Calculated properties

* Nb2O6Ta(001) slab (P42/mnm, #136), 8.7 Å thick: optB88-vdW (remark: doubtful: it includes the strain energy of another functional's geometry) surface energy 1.4 J/m²
* GaP (gallium phosphide) (P42/mnm, #136), (001) surface plane, 3.8 Å thick: PBEsol+D3 (remark: doubtful: it includes the strain energy of another functional's geometry) surface energy 0.9 J/m²; vs measured: GaP (F-43m): surface energy = 2 J/m² (single crystal, (111) face, indentation bend fracture)
* CuBiS2 (R-3m), (10-10) surface, 10.8 Å film: LDA (remark: doubtful: it includes the strain energy of another functional's geometry) surface energy 0.5 J/m²
* ordered Hg0.5Zn0.5Se0.25Te0.75(11-20) slab (P3m1, #156), 8.7 Å thick: HSEsol (remark: doubtful: it includes the strain energy of another functional's geometry) surface energy 0.2 J/m²
* ordered Cd0.4Hg0.4Zn0.2Te(100) slab (I-4m2, #119), 6.8 Å thick: r2SCAN surface energy 0.2 J/m²
* GeMnSc(001) slab (P4/nmm, #129), 13.4 Å thick: r2SCAN (remark: doubtful) surface energy 1.0 J/m²
* Ca2LaMg3(101) slab (P4/mmm, #123), 11.1 Å thick: HSE06 (remark: doubtful: it includes the strain energy of another functional's geometry) surface energy 0.8 J/m²
* BiInSn3(001) slab (P21/m, #11), 8.7 Å thick: LDA (remark: doubtful: it includes the strain energy of another functional's geometry) surface energy 0.4 J/m²
* Ag2Pd3Sn(010) slab (C2/m, #12), 6.2 Å thick: PET-OMAD-S (machine-learned potential) surface energy 1.3 J/m²
* HfPt2Si2(100) slab (I4/mmm, #139), 7.9 Å thick: r2SCAN surface energy 1.4 J/m²
* CaTl3(111) slab (Pm-3m, #221), 16.5 Å thick: PBEsol surface energy 0.5 J/m²
* O4ScY(010) slab (Cm, #8), 5.3 Å thick: PBEsol surface energy 1.4 J/m²